Calculated properties

At the ωB97M-V without VV10//ωB97X-D3(BJ) level, gaseous BrO2 (name: bromine dioxide) (remark: not checked against measurements) shows a mean static electronic polarizability of 5.04 Å³. According to ωB97M-V//ωB97X-D3(BJ), the gas-phase dissociative electron attachment e⁻ + NbCl4(NHMe) → NbCl4⁻ + NHMe (remark: not checked against measurements) has a thermochemical threshold energy at 0 K of -0.19 eV. According to r²SCAN + transition-state theory with a kT/h prefactor, non-defect O atom near the interface of a-InGaZn4O7 with an a-HfO2 overlayer (0.2 Å into the amorphous HfO2 from interface 1, total charge +1, reaction: O-H → H on another O, sought towards the channel's middle) (remark: one path at one site in one model; not checked against measurements) has a log10 of the zero-point-corrected forward rate per second (at 125 °C) of 9.8, a log10 of the zero-point-corrected forward rate per second (at 400 °C) of 11.3, a log10 of the zero-point-corrected reverse rate per second (at 125 °C) of 10.5 and a log10 of the zero-point-corrected reverse rate per second (at 400 °C) of 11.7. According to LAK on r²SCAN geometries, an In atom (bonded to 5 O at 2.03 to 2.27 Å) in amorphous InGaZnO4 of low density (5.53 g/cm³) (defect-free, quenched sample 5) (remark: such values missed their lab check, which had only other elements; a learned potential made the glass) has a quadrupole coupling C_Q of ¹¹⁵In of -241 MHz. According to r²SCAN, a Zn atom (neighbours O at 1.88, 1.90 and 1.97 Å; H at 1.66 Å; nearest metal Zn at 2.77 Å; 1.66 Å from the defect) at interstitial H (charge 0; as H on metal; nearest metals Zn at 1.7 Å, In at 2.2 Å, Zn at 2.3 Å, Zn at 2.7 Å and In at 3.2 Å) in amorphous In-Zn mixed oxide with a molar In-to-Zn ratio of 1:2 (remark: a learned potential made the glass; the structure isn't a minimum in HSE06; this form is never the stable one in HSE06) has a net s spin on the atom (in its PAW sphere) of -0.011 electrons, a net p spin on the atom (in its PAW sphere) of 0.024 electrons and a net d spin on the atom (in its PAW sphere) of 0.071 electrons. At the ωB97M-V/SMD//B3LYP-D4 with no outer waters level, the aqueous equilibrium [TaO(OH)3(H2O)2] + C6H6O2 ⇌ [Ta(C6H4O2)(OH)3(H2O)] + 2 H2O (ligand, in any protonation state: catecholate) (remark: not checked against measurements, and ωB97M-V/SMD's mean absolute error on binding constants is 8.1 log units) shows a log10 of the equilibrium constant at 25 °C of 8.5 and a standard Gibbs energy of reaction at 25 °C of -48.6 kJ/mol. According to r²SCAN with semicore states, a Zn atom (bonded to 4 O at 1.95 to 2.01 Å) in amorphous oxide with a metal composition of In:Ga:Zn = 4:2:3 (pristine, quenched model 6) (remark: such values missed their lab check; a learned potential made the glass) has a quadrupole coupling C_Q of ⁶⁷Zn of 11.3 MHz. At the LDA + Landauer transport level, Co-doped Σ5 (310)[001] symmetric tilt grain boundary in fcc Rh (occupying Rh lattice sites, 4.38 solutes per nm²) (remark: the same calculation in r2SCAN missed its lab check on pure metals' clean boundaries; the solute changed the boundary's structure; the functionals differ widely on the added resistance; what a magnetic solute adds depends strongly on the functional; may not be converged) shows a specific resistance of one spin channel alone (spin up) of 1.01 fΩ m² and a specific resistance of one spin channel alone (spin down) of 0.970 fΩ m². At the r²SCAN level, the (301)[010] STGB in β-Sn (remark: r2SCAN puts another bulk phase lower; may depend on the cell's size) shows a shortest Sn-Sn distance of 2.97 Å. At the a collision-limit estimate on CCSD(T)//PBE0-D3(BJ) level, the gas-phase reaction AsCl2(SMe) → AsCl2 + SMe (remark: not checked against measurements) shows a log10 of an upper bound on the high-pressure rate constant in s⁻¹ (200 °C) of -7.6, a log10 of an upper bound on the high-pressure rate constant in s⁻¹ (300 °C) of -3.1 and a log10 of an upper bound on the high-pressure rate constant in s⁻¹ (400 °C) of 0.1. At the ωB97X-D3(BJ) level, gaseous WCl2(OH)⁺ (triplet, cation of: dichloro(hydroxo)tungsten) (remark: a ground state's spin is unsure) shows a W-Cl distance (center to ligand) of 2.191 Å, a W-O distance of 1.778 Å, a Cl-W-Cl angle of 110 degrees, a smallest Cl-W-O angle of 124 degrees and a largest Cl-W-O angle of 126 degrees. According to rev-vdW-DF2, an adlayer of tmeda on Ni/Si-terminated NiSi(111) (1.54 nm² cell, tmeda: tetramethylethylenediamine) (remark: not checked against measurements) has a mean adsorption energy per adsorbate (negative if bound) (0.6 per nm²) of -1.80 eV, a mean adsorption energy per adsorbate (negative if bound) (1.3 per nm²) of -1.58 eV, a mean adsorption energy per adsorbate (negative if bound) (1.9 per nm²) of -1.33 eV and a mean adsorption energy per adsorbate (negative if bound) (2.6 per nm²) of -1.25 eV.